First-principles data

r2SCAN+rVV10 gives a HfC (100) [Fm-3m]/Pb2ZrTiO6 (100) [I4mm] [perovskite (110)] junction a shortest distance across of 2.07 Å and an interface dipole of 0.30 eV.